Calculated properties

compound  space group  system  functional  remark  result  experiment
AlGa5N6  P31m, #157  (10-10) surface plane, 9.5 Å film  PBEsol  -  E_vac − E_VBM 5.99 eV  -
MoS2Se2W  Cm, #8  2D form, 2 layers  LDA  doubtful  E_vac − E_VBM 5.00 eV  -
AlB2InP4  R3m, #160  neutral missing Al atom, 32-atom cell, from the pure elements  r²SCAN  -  defect formation energy 3.16 eV  -
Mg3S2Te  P31m  -  PET-MAD-S 1.6 (machine-learned potential)  -  elastic stiffness c44 15.49 GPa; frequency of the highest optical mode at Γ in the computed cell 358.0 cm-1  -
calcite-type indium borate  R-3c, #167  substitutional Hg impurity at the B site, 1 in 8  PBE  -  total spin moment per cell 1 Bohr magnetons; maximum site-projected spin moment 0.199 Bohr magnetons  -
marcasite lithium superoxide  Pnnm, #58  substitutional F impurity at the O site, 1 in 16  PBE  -  a 4.040 Å; b-axis lattice constant 4.956 Å; length of lattice vector c 2.735 Å; average distance from the dopant atom to the nearest neighboring atom 1.514 Å; relative change in mean atomic volume 2.387 %  -
Al3NP2  P3m1, #156  -  PBE  -  theoretical electronic gap between occupied and empty levels 0.090 eV  -
Fe4Co  R-3m  Mn substituting for Co, 25% Mn  PBE  -  spin polarization ratio near the Fermi energy 13.17 %; total spin moment per cell 44.23 Bohr magnetons; maximum site-projected spin moment 2.527 Bohr magnetons  -
GaS8W4  F-43m, #216  (001) surface plane, 14.7 Å film  PBEsol  -  WF 4.64 eV  -
In2O3  Pbcn  -  HSE06@PBE  -  theoretical bandgap 2.22 eV  In2O3 (cubic, Ia-3): band gap 2.8 eV
Pb4S4SnTe  Cm, #8  neutral missing Pb atom (site 1 of 4), 30-atom cell, from the pure elements  PW91  doubtful: it includes the strain energy of another functional's geometry  defect formation energy 1.57 eV  -
zinc-blende GaAs  F-43m  (110) surface, 8.1 Å film  PBE  -  surface formation energy 0.56 J m⁻²  surface energy 0.76 J/m² (single crystal, (110) face, double cantilever beam)
α-quartz GeO2  P3221  (0001) surface, 5.8 Å film  HSE06@PBE  -  theoretical smallest valence-to-conduction band gap at the same k-point 3.781 eV  bulk GeO2 (hexagonal, quartz type, P3121): band gap 6.6 eV
BaS2  C2/c  (010) surface, 7.2 Å film  PBE+D4  -  conduction band minimum below the vacuum level 2.42 eV  -
D019 InTi3  -  substitutional Ag impurity at the In site, 1 in 6  PET-MAD-S 1.6 (machine-learned potential)  -  substitution energy 1.52 eV  -
PtS8SnZr2  C2/m, #12  -  r²SCAN  -  hole effective mass (harmonic mean over directions) 0.748 m0  -
Nb2O5  Pmmn  (010) surface, 19.3 Å film  r²SCAN  -  surface formation energy 0.80 J m⁻²  -
PtSe4Sn  P2/m, #10  -  PBE+D3(BJ)  -  mean interlayer distance 5.345 Å  -
As2MgO6  C2/m, #12  -  SCAN  -  hole effective mass (harmonic mean over directions) 3.028 m0  -
PtCoO2  R-3m  Cu substituting for Co, 25% Cu  PBEsol  -  density of electronic states g(E) within roughly 0.4 eV on either side of the Fermi level 0.443 states/eV per atom; spin polarization ratio near the Fermi energy -17.42 %; maximum site-projected spin moment 0.631 Bohr magnetons  -
aluminum  I4/mmm, #139  substitutional Fe atom, 1 in 36  PBEsol  -  density of electronic states g(E) within roughly 0.4 eV on either side of the Fermi level 0.429 states/eV per atom; spin polarization ratio near the Fermi energy -5.10 %; total spin moment per cell 0.923 Bohr magnetons; maximum site-projected spin moment 1.062 Bohr magnetons  -
In3O6Ti  R3, #146  -  LDA  -  density of electronic states g(E) within roughly 0.4 eV on either side of the Fermi level 0.281 states/eV per atom; maximum site-projected spin moment 0.001 Bohr magnetons  -
CaIn4La3  I4mm, #107  -  PBEsol  -  density of electronic states g(E) within roughly 0.4 eV on either side of the Fermi level 0.816 states/eV per atom; CaIn–LaIn mixing energy (I4/mmm endmembers as reference) -3.478 meV per atom  -
GaIn4Te5  R-3m, #166  -  PW91  -  elastic stiffness c33 56.47 GPa; elastic stiffness c44 18.01 GPa  -